Computed values

With rVV10, we obtain for Pt5PbP (P4/mmm) (-1.2% biaxial strain in the (110) plane) a calculated energy band gap of 0.00 eV.

With DFT (r2SCAN), we obtain for VRe (Pm-3m) a DOS near EF (about ±0.2 eV) of 0.450 states/eV per atom, a Fermi velocity averaged over the Fermi surface of 5.262 10⁵ m/s and a total energy with respect to the Imma structure of -38.66 meV/atom.

Calculations on rhombohedral YTlB2O6 (R-3, no. 148) with DFT (r2SCAN) yield a mean atomic volume of 11.7 Å^3/atom.

With BEEF-vdW, we obtain for rhombohedral Sn2Ge2Si3 (R3m, no. 160) (biaxial ε∥ = +0.8%, (0001) plane) a total energy per atom referenced to zero strain of 1.280 meV/atom and an average of the two in-plane principal stresses (tension taken as positive) of 1.048 GPa.

With DFT (PBEsol), we obtain for cubic NaYCo4O8 (F-43m, no. 216) (remark: doubtful) a hole effective mass mh* harmonically averaged over directions of 5.401 mₑ.

With hybrid DFT (HSE06), we obtain for orthorhombic HgV2O6 (Amm2, no. 38) a calculated minimum direct band gap of 2.835 eV.

Calculations on Ca2As2O7 (P-1) with DFT (PBEsol) (remark: doubtful) yield a hole effective mass mh* harmonically averaged over directions of 3.142 mₑ.

Calculations on Mg2Ag3Cd3 (P-6m2) (-0.8% uniaxial strain along [1-100]) with DFT (r2SCAN) yield a DOS near EF (about ±0.2 eV) of 0.295 states/eV per atom, a total energy per atom referenced to zero strain of 0.433 meV/atom and a tension-positive uniaxial stress of -0.749 GPa.

With DFT (PBEsol), we obtain for IrAuS4 (P2/m) (+2.25% biaxial strain in the (001) plane, other dimensions held) a hole effective mass mh* harmonically averaged over directions of 0.599 mₑ, a total energy per atom referenced to zero strain of 11.68 meV/atom and an average of the two in-plane principal stresses (tension taken as positive) of 4.327 GPa.

With DFT (r2SCAN), we obtain for orthorhombic NiSi2P3 (Imm2, no. 44) (uniaxially strained by -1.5% along [001]) a first-shell Si bond distance (max.) of 2.267 Å and a mean lateral strain ε_lat of 0.512 %.

With RS-DDH, we obtain for monoclinic HgPbZn2S3Se (Cm, no. 8) (lattice fixed to that of CdHgZn2S3Se) a calculated energy band gap of 1.14 eV.

Calculations on trigonal Sb3Ga3N5As (P3m1, no. 156) with DFT (LDA) yield a DOS near EF (about ±0.4 eV) of 0.220 states/eV per atom.

Calculations on rhombohedral Mo3Si4C7 (R3m, no. 160) (P = 7.5 GPa) with DFT (r2SCAN) (remark: doubtful: the average over energy may be far from the value at the Fermi level itself, and can even change the other way) yield a DOS near EF (about ±0.4 eV) of 0.336 states/eV per atom.

Calculations on tetragonal Ti3Mo5 (P4/mmm, no. 123) (lattice fixed to that of Ti3Co5) with PET-OMat-S (machine-learned potential) yield a C44 of 67.03 GPa, a Poisson's ratio (Voigt–Reuss–Hill average) of 0.404, an aggregate compressional wave velocity VP of 7.532 km s⁻¹, a polycrystalline shear wave velocity of 3.027 km s⁻¹ and a Debye temperature ΘD from the average sound velocity of 438.0 K.

With DFT (PBEsol), we obtain for monoclinic Zr4Te3Se5 (Pm, no. 6) a DOS near EF (about ±0.4 eV) of 0.244 states/eV per atom.

Calculations on tetragonal CuYS2 (P-4m2, no. 115) with DFT (PBEsol) yield a total (electronic + ionic) dielectric constant of 11.1.

With OFR2, we obtain for cubic BiTe (Fm-3m, no. 225) (biaxial ε∥ = +0.75%, (001) plane) a DOS near EF (about ±0.2 eV) of 0.801 states/eV per atom, a Fermi velocity averaged over the Fermi surface of 11.56 10⁵ m/s, a total energy per atom referenced to zero strain of 1.634 meV/atom and an average of the two in-plane principal stresses (tension taken as positive) of 1.011 GPa.

Calculations on HgZnTe2 (Pm) with DFT (PBEsol) (remark: doubtful: the gap is so narrow that the bands may be crossed or inverted) yield a calculated minimum direct band gap of 0.093 eV.

With mBEEF, we obtain for trigonal YScAu2Si2 (P3m1, no. 156) a DOS near EF (about ±0.2 eV) of 0.440 states/eV per atom.

With DFT (r2SCAN), we obtain for hexagonal U3O8 (remark: doubtful) a lowest optical phonon frequency at Γ (imaginary shown as negative) of 75.80 cm^-1.

With AM05, we obtain for tetragonal Sc2GeTe4 (I-4m2, no. 119) (remark: doubtful: it includes the strain energy of another functional's geometry) an enthalpy of formation of -0.78 eV/atom.

With DFT (LDA), we obtain for tetragonal RaCrS2 (P4/nmm, no. 129) (AFM, alternating (100) planes) a largest local magnetic moment (spin contribution) of 3.321 μB.

Calculations on Ag2HgSiSTe3 (Cm) with DFT (PBEsol) yield a calculated minimum direct band gap of 0.310 eV.

Calculations on rhombohedral Mg2AlTaO6 (R3, no. 146) with hybrid DFT (HSE06) yield an enthalpy of formation of -2.99 eV/atom.